First-principles data

amorphous Ga-Zn oxide (Ga:Zn = 1:2), Ga atom (bonded to 4 O; 3.98 Å from the defect) at an O vacancy holding one H (charge -1; as H on metal; the missing O was bonded to 2 Ga and 1 Zn; nearest metals Ga at 1.6 Å, Ga at 1.7 Å, Zn at 2.1 Å, Zn at 2.6 Å and Zn at 3.5 Å) by DFT-r2SCAN (remark: not checked against measurements; a learned potential made the glass; metals trap two of the electrons, and in HSE06 such forms are almost never as stable as charge +1; without the cell's charged background, about 0.2 eV higher per unit of positive charge; with the core hole its sign may differ) → initial-state chemical shift of the Ga 1s binding energy from its mean in the defect-free film 0.28 eV, initial-state chemical shift of the Ga 1s XPS binding energy from the same atom's defect-free value -0.06 eV